First-principles data

the Σ61 (650)[001] symmetric tilt grain boundary in fcc Ir was studied in DFT (r2SCAN) (remark: not checked against measurements), where its work of separation relative to the crystal's relaxed free surfaces equals 4.98 J/m² and its work of separation of the perfect crystal along the grain boundary planes equals 6.42 J/m². Within r2SCAN+rVV10, acetic acid adsorbed on hydroxylated bixbyite Y2O3(111), with 3.1 bridging OH per nm² (coverage 0.52 per nm², intact) (remark: at best metastable, as a reacted form is lower in r2SCAN+rVV10) is found to have a slab deformation energy of 0.87 eV, a deformation energy of the adsorbate of 2.46 eV, an interaction energy between the deformed adsorbate and the deformed surface of -4.83 eV and an adsorption energy contribution from nonlocal vdW correlation of -0.30 eV. Within RPBE on r2SCAN+rVV10 geometries, a short-circuited Pt(111)/wurtzite Al0.67Sc0.33N(0001)/Pt(111) capacitor (8 cation planes thick, ordered alloy with zigzag chains of the rarer cation, fcc Pt strained to fit the film, abrupt single-domain model, with 1/3 H added for each outermost cation at its top interface, polarized away from the top interface) (remark: not checked against measurements) is found to have a ΔΦBn (top interface, vs. stoichiometric interface) of 0.14 eV. The reaction O-Hf(C5H5)(NMe2)(OH)* + H2O → O-Hf(C5H5)(OH)2* + HNMe2 (co-reactant's ligand exchange; following O-H* + HfCp(NMe2)3 → O-Hf(C5H5)(NMe2)2* + HNMe2 and then O-Hf(C5H5)(NMe2)2* + H2O → O-Hf(C5H5)(NMe2)(OH)* + HNMe2; the grafted Hf is bonded to one O of the surface) on SiO2(101) surface (α-cristobalite) bearing 4.9 OH/nm² as single silanols (1.63 nm² cell) was studied in transition-state theory on rev-vdW-DF2//r2SCAN+rVV10 (remark: r2SCAN+rVV10 missed its lab check on barriers), where its log10[k(300 °C)/s⁻¹], starting from the adsorbed state equals 8.9 and its log10[k(400 °C)/s⁻¹], starting from the adsorbed state equals 9.2. The reaction Mo(cht)(CO)3 → Mo(cht)(CO)2* + CO* (Mo(cht)(CO)3 = tricarbonyl(cycloheptatriene)molybdenum) at a full inhibitor layer of 3-hexyne (bound by hexyne → C6H9* + ½ H2; 3.3 per nm²), less one molecule per cell, on Mo (110), bare (1.54 nm² cell, gas at 10 Pa) was studied in transition-state theory on optB88-vdW//r2SCAN+rVV10 (remark: not checked against measurements; a spectator ligand has slipped on or left its metal; from a constrained structure, not a true saddle; with estimated vibrations), where its log10(k_rev/s⁻¹) at 250 °C equals 5.9 and its log10 of the fraction of impinging molecules that react at 250 °C equals 0.0. the gas-phase addition WO2Cl2 + CH4 → W(CH3O)(OH)Cl2 was studied in ωB97M-V//ωB97X-D3(BJ) (remark: not checked against measurements; strong spin-orbit coupling is left out), where its enthalpy change of the reaction at 298 K equals 182.5 kJ/mol, its Gibbs free energy change for the reaction at 100 °C and 1 bar equals 220.0 kJ/mol, its Gibbs free energy change for the reaction at 200 °C and 1 bar equals 231.1 kJ/mol, its Gibbs free energy change for the reaction at 300 °C and 1 bar equals 242.3 kJ/mol and its Gibbs free energy change for the reaction at 400 °C and 1 bar equals 253.4 kJ/mol. Within DD-r2SCAN, the point defect V(Hf) in monoclinic hafnium dioxide (space group No. 14) (net spin 0 μB at charge -2 and 1 μB at charge -3, in a metastable form at charge -2) (remark: one charge is never the lowest (negative U)) is found to have a mass-weighted lattice relaxation ΔQ between the -2 and -3 charge states of 6.43 amu^½ Å and a max. atomic displacement, -2/-3 of 0.96 Å. Zn on In's site in bixbyite In2O3 (space group Ia-3) (charge 0, spin 1/2, on the In site with 6 O at a mean 2.19 Å, about C2 symmetry, nucleus: Zn with 6 O at 2.10 to 2.20 Å, part of the defect, 2.1 Å from the atom with the most spin) was studied in r2SCAN on HSE06 geometries (remark: a lower, rearranged state exists; the isotropic part lacks core polarization), where its isotropic hyperfine coupling constant of ⁶⁷Zn equals -43.4 MHz and its Zn-67 anisotropic HFCC A_dip (A∥ = A_iso + 2A_dip) equals -5.66 MHz. Within CCSD(T)//ωB97X-D3(BJ), the SiH3O⁻ + AlCl fragmentation channel in DEA to gaseous AlCl(OSiH3) (remark: not checked against measurements) is found to have a thermochemical threshold Eth(0 K) of 0.48 eV. thermal ALD of Ru on Ru(10-15) from Ru(CH2CHCHCH2)(PhEt), then O3, then H2 (doses: 10 Pa for 2 s then 100 Pa for 10 s then 100 Pa for 10 s, with 5 s purges, PhEt: ethylbenzene) was studied in a mean-field microkinetic model on r2SCAN+rVV10//rev-vdW-DF2 (worse than guessing on published processes) (remark: this model missed its lab check; every site acts as a step edge in the model; the precursor already loosens a ligand as it lands; the model has no sink for the precursor's carbon, so any that stays limits growth; no sign that the precursor is stable), where its highest temperature of the ALD window, scanned from 50 to 400 °C equals 400 °C. single Al atom on bicrystalline freestanding monolayer h-BN, 21.8° tilt boundary, 5-7 ring structure with N-N bonds was studied in rev-vdW-DF2 on r2SCAN+rVV10 geometries (remark: the same calculation in r2SCAN+rVV10 missed its lab check), where its E_bind at the most favourable binding site, free-atom reference, positive when bound equals 2.26 eV and its energy at the global minimum site vs. adatom on the pristine sheet equals -1.95 eV. An O atom (neighbours Ga at 1.89 Å (which has 4 O), Ga at 2.09 Å (5 O), In at 2.16 Å (6 O), In at 2.21 Å (5 O)) in amorphous In-Ga mixed oxide with a molar In-to-Ga ratio of 1:1 (defect-free, quenched sample 3) was studied in DFT (r2SCAN) (remark: not checked against measurements; a learned potential made the glass), where its initial-state O 1s core-level binding energy shift relative to the O average in the defect-free film equals 0.47 eV.